{"formula": "monoclinic HfO2", "sg": "P2_1/c", "case": "complex of silicon replacing hafnium and interstitial nitrogen (Si_{Hf}–N_{i})", "xc": "r²SCAN", "remark": "the host may rearrange around Si_Hf–N_i(-3)", "metastable E(2−/3−) - E_VBM [eV]": 1.64}